Computed values

* tetragonal ordered Hf<sub>0.5</sub>Ti<sub>0.5</sub>Au in P4mm: PBEsol+SOC DOS near E<sub>F</sub> (about ±0.2 eV) 0.544 states/eV per atom, average v<sub>F</sub> 4.121 10⁵ m/s